At the transition-state theory on HSE06-D3(BJ)//r2SCAN+rVV10 level, the reaction PH2C(CH3)3(g) → PHC(CH3)3* + H* (dissociative adsorption) at two neighbouring rebonded atoms at a step's foot (bare Si and bare Si) on H-covered Si(001)-(2×1) with rebonded SB step edges, apart from the reacting sites (4.73 nm² cell) (remark: r2SCAN+rVV10 missed its lab check on barriers) shows a log10(k/s⁻¹) from the adsorbed state at 400 °C of 11.8, a log10(k/s⁻¹) from the adsorbed state at 600 °C of 12.0, a log10(k/s⁻¹) from the adsorbed state at 800 °C of 12.2 and a log10(k/s⁻¹) from the adsorbed state at 1000 °C of 12.3. According to transition-state theory on HSE06-D3(BJ)//r2SCAN+rVV10, the reaction O-GaEt2* + H2O + H2O → O-GaEt(OH)* + C2H6 + H2O (co-reactant's ligand exchange; following O-H* + GaEt3 → O-GaEt2* + C2H6; the grafted Ga is bonded to one O and one OH of the surface) on α-cristobalite SiO2(101) with 4.9 single silanols per nm² (1.63 nm² cell) (remark: r2SCAN+rVV10 missed its lab check on barriers) has a log10(k/s⁻¹) from the adsorbed state at 100 °C of -1.6, a log10(k/s⁻¹) from the adsorbed state at 200 °C of 1.3, a log10(k/s⁻¹) from the adsorbed state at 300 °C of 3.2 and a log10(k/s⁻¹) from the adsorbed state at 400 °C of 4.6.